Crystal & Space group & System & Method & Remark & Result \\
\hline
AlGeO$_{3}$ & No. 162 & - & PBEsol & - & n$_{∞}$ (orientational average) 1.894; n$_{e}$ − n$_{o}$ 0.107 \\
Mg$_{2}$ZrS$_{4}$ & No. 12 & - & r2SCAN & - & formation energy -1.66 eV atom⁻¹ \\
HfScCu & No. 129 & on the lattice of HfTiCu & HSE06 & - & calculated energy gap 0.00 eV \\
PbGe$_{7}$ & No. 156 & - & HSE06 & - & calculated energy gap 0.00 eV \\
Sc$_{2}$FePd & No. 123 & - & r2SCAN & - & cell length a 3.190 Å; lattice constant c 6.389 Å; ρ 6.440 g cm⁻³; mean NN distance 2.731 Å; average distance from Sc to its 13 nearest neighbors 2.911 Å \\
Sr$_{3}$Lu$_{2}$Ag$_{2}$O$_{5}$Se$_{2}$ & No. 139 & - & LDA & doubtful: it includes the strain energy of another functional's geometry & formation energy -2.57 eV atom⁻¹ \\
WNi$_{2}$ & No. 71 & -1% biaxial strain in the (001) plane & HSE06 & - & calculated energy gap 0.00 eV \\
Cd3Mg2Se5 & R3m & +1.2% shear strain between [1-100] and [11-20] & r2SCAN & - & elastic strain energy 0.234 meV/atom; shear stress component 0.225 GPa \\
ordered Ga$_{0.75}$Al$_{0.25}$P$_{0.25}$As$_{0.75}$ & No. 160 & - & GFN1-xTB (tight binding) & - & min. optical phonon freq. at Γ (imag. as negative) 40.84 cm⁻¹ \\
KNa$_{2}$VSe$_{4}$ & No. 121 & - & PBEsol & doubtful: the cell is unstable against strain in DFT & elastic constant C$_{11}$ 40.98 GPa; elastic constant C$_{12}$ 15.85 GPa; elastic constant C$_{13}$ 12.14 GPa; elastic constant C$_{33}$ 23.25 GPa; elastic constant C$_{44}$ 3.77 GPa \\
ZrNiSi4 & R-3m & on the lattice of TiNiSi4 & HSE06 & - & calculated energy gap 0.00 eV \\
Li$_{2}$HfZn$_{3}$ & No. 123 & - & mBEEF & doubtful: the cell isn't fully relaxed & cell volume per atom 15.3 Å³/atom \\
Zn$_{4}$AsPN$_{6}$ & No. 8 & - & PBEsol & - & formation energy -0.27 eV atom⁻¹ \\
Ag2TeI6 & P-31m & - & optB88-vdW & - & cell volume per atom 36.3 Å³/atom \\
Au$_{6}$LiAg & No. 65 & -1.5% uniaxial strain along [010] & r2SCAN & without LO-TO splitting & ω$_{max}$(Γ) 279 cm⁻¹ \\
MgScNi & No. 63 & - & r2SCAN & - & ρ 4.075 g cm⁻³; mean NN distance 2.704 Å; cell length a 4.210 Å; b lattice parameter 8.973 Å; lattice constant c 5.522 Å; ⟨d⟩ from the Ni site to its 9 NNs 2.750 Å \\